DFT results

[r2SCAN] GaMg3O (space group Pm-3m) (remark: without LO-TO splitting): top optical phonon = 394 cm⁻¹
[HSE06] Pd2Ti (space group I4/mmm), uniaxial strain ε = +1% along [100] (remark: without LO-TO splitting): top optical phonon = 216 cm⁻¹
[PBEsol] Nb3B4 (space group Immm), -2.4% biaxial strain in the (100) plane (remark: without LO-TO splitting): top optical phonon = 839 cm⁻¹
[rVV10] Br6RuZr (space group P31m) (remark: without LO-TO splitting): top optical phonon = 242 cm⁻¹
[r2SCAN] CrTi2 (space group Cmcm), -0.5% isotropic strain within the (001) plane (remark: without LO-TO splitting): top optical phonon = 284 cm⁻¹
[GFN1-xTB (tight binding)] AgCu2Cl4 (space group I-4) (remark: without LO-TO splitting): top optical phonon = 272 cm⁻¹
[MACE-MPA-0+D3(BJ) (machine-learned potential)] HS2Ta (space group R3m) (remark: without LO-TO splitting): top optical phonon = 1460 cm⁻¹
[PBEsol] PPbSr (space group P4/nmm), at a pressure of 1.5 GPa (remark: without LO-TO splitting): top optical phonon = 326 cm⁻¹
[SevenNet-0 (machine-learned potential)] Br6SnSr (space group Fm-3m) (remark: without LO-TO splitting): top optical phonon = 183 cm⁻¹
[HSE06] Br3ClCuRb2 (space group Amm2) (remark: not the ground state; without LO-TO splitting): top optical phonon = 274 cm⁻¹
[SG4] AsIn6P3Sb2 (space group P3m1), uniaxial strain ε = -1.5% along [1-100] (remark: without LO-TO splitting): top optical phonon = 314 cm⁻¹
[HSE06] CaIr2O6 (space group P-31m) (remark: doubtful: the result may have an error that comes from the set-up or the analysis; without LO-TO splitting): top optical phonon = 994 cm⁻¹